DFT results

compound	symmetry	case	theory	remark	result
H-loss channel forming PH2PH⁻ in DEA to gaseous P2H4	-	parent molecule: diphosphane	PBE0-D3(BJ)//ωB97X-D3(BJ)	not checked against measurements	thermochemical onset at 0 K 1.71 eV
bcc Mo(110) / Y-terminated CrB-type YSi(010) junction	-	listed from the bottom up, matched at 14:6 surface cells, strained by up to 1.2%, each crystal's close-packed rows turned from the last one's by 6°	r2SCAN	an idealized interface	areal Bader charge density of the bottom Mo -1.4 e/nm²; areal net Bader charge of the upper YSi 1.4 e/nm²
interstitial carbon at the asymmetric 35.4° Σ27 grain boundary (1 -4 1)/(-11 -4 5) in face-centred cubic copper	-	site ranked 3 of 65 from the most stable by a learned potential, 1.23 solute atoms per nm²	r2SCAN	not checked against measurements	segregation energy E_seg, referenced to the lowest-energy site in bulk Cu (negative means segregation is favorable) -0.81 eV
the reaction CH2C* → CHC* + H* on Ru(10-11)	-	-	harmonic transition-state theory on rev-vdW-DF2	this method missed its lab check on barriers	log10 of the forward rate constant in s⁻¹ at 200 °C 10.2; log10 of the forward rate constant in s⁻¹ at 300 °C 10.7; log10 of the forward rate constant in s⁻¹ at 400 °C 11.1; log10(k_rev/s⁻¹) at 300 °C, per site at unit coverages 6.9
Ru3La2Ge5	Ibam	r2SCAN structure, axes c < a < b	r²SCAN + spin-orbit coupling + Boltzmann transport with a constant mean free path	the same calculation in r2SCAN missed its lab check; so anisotropic that a polycrystal's value can lie far from the mean	ordinary low-field Hall coefficient RH for B ∥ a at 295 K (negative for electrons) 5.47 ×10⁻¹⁰ m³/C; ordinary low-field Hall coefficient RH for B ∥ b at 295 K (negative for electrons) 64.5 ×10⁻¹⁰ m³/C; low-field ordinary Hall coeff. (295 K, B ∥ c, n-type negative) 0.653 ×10⁻¹⁰ m³/C; directionally averaged low-field Hall coefficient R0 at T = 295 K 23.5 ×10⁻¹⁰ m³/C
low-density amorphous structure of InGaZnO4 at 4.75 grams per cubic centimetre	-	Ga atom (bonded to 4 O; 3.39 Å from the defect) at an O vacancy (charge 0; the missing O was bonded to 1 In, 1 Ga and 1 Zn; nearest metals Ga at 1.5 Å, In at 1.9 Å, Zn at 2.2 Å, Ga at 3.3 Å and Ga at 3.4 Å)	r2SCAN	such values missed their lab check; a learned potential made the glass	⁷¹Ga NMR quadrupolar coupling parameter C_Q 32.5 MHz; asymmetry parameter η of the electric field gradient tensor 0.51
beta-Si3N4	-	Fe_Si defect, charge 0, spin 2, about Cs symmetry, nucleus: Si with 4 N at 1.71 to 1.74 Å, 3.08 Å from the atom with the most spin, mean of 6 alike	DD-PBE0 on HSE06 geometries	the ground state is unsure	atomic spin population (Voronoi partitioning) 0.013 electrons
ZrGeTe	P4/nmm	r2SCAN structure	HSE06	-	product of bulk resistivity and electron mean free path for current along a, with constant mean free path 22.6 ×10⁻¹⁶ Ω m²; ρλ along the c axis at constant λ 170 ×10⁻¹⁶ Ω m²; ρλ product (constant mean free path, from the direction-averaged conductivity) 31.8 ×10⁻¹⁶ Ω m²
neutral N atom interacting with a neutral Na atom in vacuum	-	lowest electronic state found, classical scattering by the repulsive part of the potential, by centre-of-mass energy	scalar-relativistic r²SCAN	not checked against measurements	MTCS at 100 eV 1.60 Å²; MTCS at 300 eV 0.828 Å²; MTCS at 1000 eV 0.349 Å²; MTCS at 3000 eV 0.123 Å²
bare (110)-oriented molybdenum surface	-	In atom (in CH3In; bonded to C, and to 4 Mo of the surface) of reacted InMe3 (split into CH3In (on Mo) and 2 × CH3 (on Mo)), coverage 0.89 per nm²	PBEsol ΔSCF on r²SCAN+rVV10 geometries	its lab check passed, but had no case like this; its calibration, in a metal, may not carry over; other products may be lower	In 3d5/2 core-level binding energy (CLBE, Fermi-level reference, aligned to one measured peak) 443.52 eV
an antiparallel bilayer of MgCl2 on H-MoTe2 in AbA CbA stacking	-	sites lettered from the bottom, anions in capitals, strained to a common lattice	rev-vdW-DF2 with spin-orbit coupling	not checked against measurements	valence band maximum at the K point with respect to the top-surface vacuum level -4.809 eV; VBM weight on layer 1 from the bottom 100 %; VBM weight on layer 2 from the bottom 0.00 %; K-valley conduction band edge Ec relative to the vacuum level on the upper side -3.881 eV; layer-resolved CBM weight (layer 1, numbered bottom to top) 100 %; layer-resolved CBM weight (layer 2, numbered bottom to top) 0.00 %
amorphous SiO2 with 4.1 OH/nm²	-	reaction O-H* + Hf(NMe2)4 → O-Hf(NMe2)3* + HNMe2 (Hf(NMe2)4 = tetrakis(dimethylamido)hafnium) at a full inhibitor layer of (3-aminopropyl)triethoxysilane (bound by APTES + H* → SiC7H18NO2* + C2H6O; 1.4 per nm²), 1.45 nm² cell	optB88-vdW//r²SCAN+rVV10	not checked against measurements; from a constrained structure, not a true saddle; one patch of a glass that a learned potential made; the slab has a lower form	saddle-point energy relative to the isolated reactants -0.55 eV; activation energy from the adsorbed state 0.41 eV